DFT results

Task: estimate the HISS result for a (1 0 1)-oriented surface of BaYCo₄P₄ in P4/mmm (10.6 Å film).
Answer: density of states N(E) averaged over approximately EF ± 0.2 eV 0.218 states/eV per atom

Q: What does r²SCAN+SOC give for a (1 0 0)-oriented surface of Nb₅W₄ in I4/mmm (9.7 Å film) (remark: doubtful)?
A: The density of states N(E) averaged over approximately EF ± 0.2 eV is 0.896 states/eV per atom.

Task: estimate the DFT-PBEsol result for a (1 0 1)-oriented surface of ordered LaGa₀.₈Al₀.₂ in P4/mmm (7.3 Å film).
Answer: density of states N(E) averaged over approximately EF ± 0.2 eV 0.939 states/eV per atom

Q: What does vdW-DF2 give for Nb₅WMn₄ in P4/mmm?
A: The density of states N(E) averaged over approximately EF ± 0.2 eV is 0.590 states/eV per atom.

Task: estimate the DFT-r2SCAN result for a (1 1 0)-oriented surface of Ca₂LaNi in P4mm (7.5 Å film).
Answer: density of states N(E) averaged over approximately EF ± 0.2 eV 0.894 states/eV per atom

Q: What does DFT-PBEsol give for a (1 0 1)-oriented surface of Al₈Si in I4/mmm (7.2 Å film) (remark: doubtful)?
A: The density of states N(E) averaged over approximately EF ± 0.2 eV is 0.477 states/eV per atom.

Task: estimate the DFT-PBEsol result for a (1 1 0)-oriented surface of fcc Co (11.0 Å film).
Answer: density of states N(E) averaged over approximately EF ± 0.2 eV 1.186 states/eV per atom, spin polarization around the Fermi energy -71.73 % and maximum local spin moment 1.819 μB

Task: estimate the DFT-PBEsol result for CeRu₂P₂ in I4/mmm.
Answer: density of states N(E) averaged over approximately EF ± 0.2 eV 0.902 states/eV per atom

Task: estimate the DFT-PBEsol result for a (0 1 0)-oriented surface of TaNbMoP₃ in Cm (4.9 Å film).
Answer: density of states N(E) averaged over approximately EF ± 0.2 eV 0.484 states/eV per atom

Q: What does DFT (LDA) give for a (1 0 0)-oriented surface of RbMnSe₂ in I-4m2 (7.9 Å film)?
A: The density of states N(E) averaged over approximately EF ± 0.2 eV is 0.767 states/eV per atom, the spin polarization around the Fermi energy is 23.87 % and the maximum local spin moment is 3.519 μB.

Q: What does DFT-HSE06 give for the (100) surface of V3Ru4Ni in I4/mmm (4.2 Å film)?
A: The density of states N(E) averaged over approximately EF ± 0.2 eV is 0.963 states/eV per atom.

Q: What does DFT-PBEsol give for a (1 0 1)-oriented surface of RhPtCu₄ in P4/mmm (10.5 Å film)?
A: The density of states N(E) averaged over approximately EF ± 0.2 eV is 0.786 states/eV per atom.